Calculated properties

Zr₂Hf₄S₃ (space group No. 2) by r2SCAN+D3(BJ) -> density of states within about 0.4 eV of the Fermi level 0.313 states/eV per atom, energy of mixing from Zr2S and Hf2S in the P-3m1 structure 1.983 meV/atom
Mg3BN3 (space group P63/mmc), Au substituting for B, 1 in 6 by DFT (r2SCAN) -> net spin moment of the cell 2 μB, largest spin moment on one atom 0.470 μB
Zn₃Hg₂Se₃Te₂ (space group No. 160), (112̄0) slab, 4.2 Å film by DFT (PBEsol) -> computed smallest direct gap 1.767 eV
CdHg2Se3 (space group Cmc21) by DFT (r2SCAN) -> density 7.049 g/cm³, mean distance to the nearest neighbour 2.666 Å, lattice constant a 13.09 Å, lattice constant b 7.561 Å, lattice constant c 7.145 Å, mean distance from Cd to its 4 nearest neighbours 2.661 Å
NbScMg₂O₆ (space group No. 146), point defect P_{O} (site 1 of 2), 1 in 24 by DD-r2SCANH -> computed widest gap near the Fermi level 2.900 eV, computed gap between filled and empty levels 2.900 eV, net spin moment of the cell 1 μB, largest spin moment on one atom 0.460 μB
LaBa₃O₄ (space group No. 139), (1 0 0) slab, 8.0 Å film by r2SCAN+D4 -> work function 2.6 eV
NbW₂TiO₈ (space group No. 35), (0 1 0) slab, 10.3 Å film by DFT (r2SCAN) -> mean distance to the nearest neighbour 1.924 Å, distance between the film's outermost nuclei 9.607 Å, shortest distance between two atoms 1.825 Å
LiLuTe2 (space group R-3m), (11-20) surface, 14.7 Å film by DFT (PBEsol) -> electron affinity 3.8 eV